First-principles data

Compound  System  Method  Remark  Impurity segregation energy with respect to the substitutional position in bulk W (negative = attractive) [eV]
Si at the Σ13 (431)[-111] STGB in bcc W  solute in its most stable interstitial site, area per solute 1.02 nm²  r2SCAN meta-GGA  this method missed its lab check  -0.57